{"compound": "gas-phase reaction AlH3(NMe3) → AlH(NMe3) + H2", "method": "r²SCAN-D4//PBE0-D3(BJ)", "remark": "not checked against measurements", "ΔH‡ (298 K), one step [kJ mol⁻¹]": 250.6}
{"compound": "gas-phase protolysis NiCp2 + HI → NiCpI + CpH", "method": "ωB97M-V//ωB97X-D3(BJ)", "remark": "this method missed its lab check on activation energies", "activation enthalpy at 298 K relative to the separated reactants on the triplet surface [kJ mol⁻¹]": 70.9}
{"compound": "gas-phase insertion WH2Cp2 + SiH2 → WH(SiH3)Cp2", "method": "PW6B95-D3(BJ)//ωB97X-D3(BJ)", "remark": "the same calculation in ωB97M-V missed its lab check on activation energies", "enthalpic barrier at 298 K from infinitely separated reactants along the singlet reaction path [kJ mol⁻¹]": -90.2}
{"compound": "the gas-phase reaction PCl3 + H2O → PCl2(OH) + HCl", "method": "r²SCAN-D4//PBE0-D3(BJ)", "remark": "not checked against measurements; the barrier from the reactants' complex may be much higher", "single-step enthalpy barrier at 298 K from separated reactants [kJ mol⁻¹]": 155.5}
{"compound": "gas-phase reaction AsH2(nPr) → AsH3 + propene", "method": "r²SCAN-D4//PBE0-D3(BJ)", "remark": "not checked against measurements", "ΔH‡ (298 K), one step [kJ mol⁻¹]": 237.4}
{"compound": "gas-phase reaction HN(CH3)2 + cyclo[OSiH2OSiH2OSiH2] → CH3N(CH3)SiH2OSiH2OSiH2OH", "system": "second reactant: a molecular model of a siloxane ring of three Si; surface modeled: silica", "method": "CCSD(T)//ωB97X-D3(BJ)", "remark": "not checked against measurements", "enthalpic barrier at 298 K from infinitely separated reactants along the singlet reaction path [kJ mol⁻¹]": 83.9}
{"compound": "the gas-phase reaction Y(OMe)3 → YH(OMe)2 + HCHO", "method": "CCSD(T)//PBE0-D3(BJ)", "remark": "not checked against measurements; the saddle lies below the separated products", "ΔH‡ (298 K), one step [kJ mol⁻¹]": 178.2}
{"compound": "gas-phase reaction GeH3(NCO) → GeH2 + HNCO", "method": "r²SCAN-D4//PBE0-D3(BJ)", "remark": "not checked against measurements", "ΔH‡ (298 K), one step [kJ mol⁻¹]": 226.2}